DFT results

[DFT (r2SCAN)] δ-WN in No. 187, +1% biaxial strain in the (10-10) plane: lowest optical phonon at the zone centre (negative if imaginary) = 447.0 cm⁻¹
[HSE06+D3(BJ)] dehydroxylated pyrophyllite (Al₂Si₄O₁₁), +2.25% biaxial strain in the (001) plane (remark: without LO-TO splitting): highest zone-center phonon frequency = 1107 cm⁻¹